DFT results

formula  space group  expt.  functional  formation enthalpy [eV per atom]
La2Pd5Ga3  Ibam  -  r²SCAN  -0.85
BiSc4Te3  R-3m  -  r²SCAN  -1.17
GaVO4  P2/c  -  r²SCAN  -2.29
MgNiGe2O6  R3  -  r²SCAN  -1.96
Fe2O(SO4)2  C2/m  -  r2SCAN+U  -1.61
MgRh6GeAs3  P-6m2  -  r2SCAN+rVV10  -0.60
Al2WO6  P-31m  -  r²SCAN  -2.83
MoSeS  P-3m1  -  r2SCAN+rVV10  -0.86
NaMg2F5  Cmcm  -  r²SCAN  -3.59
YBi3Te6  R3m  -  HSE06+D3  -0.60
Y2TiAl3  R-3m  -  PBEsol  -0.45
HfIr2  I41/amd  -  r2SCAN+rVV10  -0.92
ScInTe2  R-3m  -  HSE06  -0.99
CsSbTeO6  Imma  -  r2SCANh  -1.52
NdAgZn2  Pnma  -  r²SCAN  -0.34
Hf3C2O  C2/m  -  r²SCAN  -1.68
V2CuC  P63/mmc  -  r²SCAN  -0.26
Ru2SiB2  Cmmm  -  r²SCAN  -0.08
PrSmTe3  Pnma  -  r²SCAN  -1.74
ScZr2Sb  Cmcm  -  r²SCAN  -0.63
BaGa2O4  P63  -  r²SCAN  -2.44
Ca3BiO  Pm-3m  -  r2SCAN+rVV10  -1.74
Ti5O  C2/m  -  r²SCAN  -1.01
Pd4S  P-421c  formation enthalpy = -67 kJ/mol (298 K)  r²SCAN  -0.22
Ca4Bi2O9  P-3c1  -  r2SCANh  -2.23
Zr3Zn3O  Fd-3m  -  r²SCAN  -1.07
spinel Ag2WO4  -  Ag2WO4 (phase not stated): formation enthalpy = -221.2 kcal/mol (298 K)  HSE06  -1.26
ZnGaPS  R3m  -  r2SCAN+rVV10  -0.72
Fe2Si  P-3m1  Fe2Si (phase not stated): formation enthalpy = -0.269 eV/atom  r2SCAN+rVV10  -0.23
SiPN3  P21  -  r²SCAN  -0.81
Y3AuO  Cmcm  -  r2SCAN+rVV10  -1.68
BeZnSi2P4  I-42m  -  r²SCAN  -0.40